DFT results

According to r2SCAN+rVV10, the reaction [C2H3O2]* + Ru(acac)2(CO)2 → [C2H3O2]Ru(acac)2(CO)* + CO (Ru(acac)2(CO)2 = bis(acetylacetonato)dicarbonylruthenium) at a full inhibitor layer of acetic acid (bound by AcOH + OH* → C2H3O2* + H2O; 3.4 per nm²), less one molecule per cell, on amorphous SiO$_{2}$ with 4.1 OH/nm² (surface cell area 1.45 nm²) (remark: not checked against measurements; an unconfirmed saddle; one patch of a glass that a learned potential made; the slab has a lower form) has a saddle-point energy relative to the isolated reactants of 1.61 eV and an activation barrier from the adsorbed state of 2.60 eV.